DFT results

* amorphous In-Ga-O with In:Ga = 2:1, Ga atom (with a share of the trapped electrons; neighbours O at 1.88, 1.90 and 1.94 Å; nearest metal Ga at 2.55 Å; 1.68 Å from the defect) at an O vacancy (charge 0; the missing O was bonded to 2 In and 2 Ga; nearest metals Ga at 1.6 Å, Ga at 1.7 Å, In at 2.6 Å, In at 2.8 Å and Ga at 3.4 Å): DFT (r2SCAN) (remark: not checked against measurements; a learned potential made the glass; includes a lasting rearrangement of the glass; with the core hole its sign may differ) initial-state Ga 1s binding energy relative to the average for gallium in the defect-free film 0.45 eV, Ga 1s binding energy shift in the initial-state approximation, relative to the same atom without the defect -0.04 eV
* amorphous Ga-Zn-O with Ga:Zn = 5:1, Ga atom (bonded to 4 O and 1 H; to 6 O without the defect; 2.13 Å from the defect) at an O vacancy holding one H (charge +1; as H on metal; the missing O was bonded to 3 Ga; nearest metals Ga at 1.8 Å, Ga at 2.3 Å, Ga at 3.1 Å, Zn at 3.1 Å and Ga at 3.5 Å): DFT (r2SCAN) (remark: not checked against measurements; a learned potential made the glass; without the cell's charged background, about 0.2 eV higher per unit of positive charge; with the core hole its sign may differ) initial-state Ga 1s binding energy relative to the average for gallium in the defect-free film 0.15 eV, Ga 1s binding energy shift in the initial-state approximation, relative to the same atom without the defect 0.10 eV
* amorphous Ga-Zn-O with Ga:Zn = 2:1, Ga atom (bonded to 4 O; 2.76 Å from the defect) at an O vacancy (charge 0; the missing O was bonded to 2 Ga and 1 Zn; nearest metals Zn at 1.3 Å, Ga at 1.6 Å, Ga at 2.8 Å, Ga at 3.2 Å and Ga at 3.5 Å): DFT (r2SCAN) (remark: not checked against measurements; a learned potential made the glass; includes a lasting rearrangement of the glass; with the core hole its sign may differ) initial-state Ga 1s binding energy relative to the average for gallium in the defect-free film 0.23 eV, Ga 1s binding energy shift in the initial-state approximation, relative to the same atom without the defect -0.09 eV
* amorphous-phase Ga₂O₃, Ga atom (with a share of the trapped electrons; neighbours O at 1.87, 1.96 and 2.02 Å; nearest metal Ga at 2.53 Å; 5.79 Å from the defect) at interstitial H (charge -1; as a hydroxyl; nearest metals Ga at 2.5 Å, Ga at 2.5 Å, Ga at 2.7 Å, Ga at 2.9 Å and Ga at 3.1 Å): DFT (r2SCAN) (remark: not checked against measurements; a learned potential made the glass; metals trap two of the electrons; without the cell's charged background, about 0.2 eV higher per unit of positive charge; with the core hole its sign may differ) initial-state Ga 1s binding energy relative to the average for gallium in the defect-free film -0.12 eV, Ga 1s binding energy shift in the initial-state approximation, relative to the same atom without the defect -0.27 eV
* amorphous In-Ga-O with In:Ga = 1:5, Ga atom (bonded to 4 O; 3.70 Å from the defect) at interstitial H (charge -1; as H on metal; nearest metals Ga at 1.6 Å, Ga at 2.9 Å, In at 3.4 Å, In at 3.4 Å and Ga at 3.5 Å): DFT (r2SCAN) (remark: not checked against measurements; a learned potential made the glass; usually not the lowest form at this charge; without the cell's charged background, about 0.2 eV higher per unit of positive charge; with the core hole its sign may differ) initial-state Ga 1s binding energy relative to the average for gallium in the defect-free film 0.30 eV, Ga 1s binding energy shift in the initial-state approximation, relative to the same atom without the defect -0.03 eV
* amorphous Ga-Zn oxide (Ga:Zn = 1:1), Ga atom (neighbours O at 1.80, 1.87 and 1.94 Å; H at 1.61 Å; nearest metal Ga at 3.19 Å; 1.61 Å from the defect) at an O vacancy holding two H (charge +2; as one H on metal and a hydroxyl; the missing O was bonded to 2 Ga and 1 Zn; nearest metals Ga at 1.8 Å, Zn at 2.2 Å, Ga at 2.9 Å, Zn at 3.1 Å and Ga at 3.2 Å): DFT (r2SCAN) (remark: not checked against measurements; a learned potential made the glass; without the cell's charged background, about 0.2 eV higher per unit of positive charge; with the core hole its sign may differ) initial-state Ga 1s binding energy relative to the average for gallium in the defect-free film 0.66 eV, Ga 1s binding energy shift in the initial-state approximation, relative to the same atom without the defect 0.45 eV
* amorphous In-Ga-O with In:Ga = 1:1, Ga atom (neighbours O at 1.82, 1.83, 1.86 and 1.88 Å; nearest metal Ga at 2.78 Å), pristine structure from quench run 7: DFT (r2SCAN) (remark: not checked against measurements; a learned potential made the glass) initial-state Ga 1s binding energy relative to the average for gallium in the defect-free film -0.06 eV
* amorphous In-Ga-Zn oxide (In:Ga:Zn = 2:3:1), Ga atom (neighbours O at 1.82, 1.82, 1.85 and 1.88 Å; nearest metal Zn at 2.95 Å; 2.29 Å from the defect) at interstitial H (charge +1; as a hydroxyl; nearest metals Ga at 2.3 Å, Ga at 2.5 Å, Ga at 2.5 Å, Ga at 2.9 Å and Zn at 3.0 Å): DFT (r2SCAN) (remark: not checked against measurements; a learned potential made the glass; includes a lasting rearrangement of the glass; without the cell's charged background, about 0.2 eV higher per unit of positive charge; with the core hole its sign may differ) initial-state Ga 1s binding energy relative to the average for gallium in the defect-free film 0.46 eV, Ga 1s binding energy shift in the initial-state approximation, relative to the same atom without the defect 0.35 eV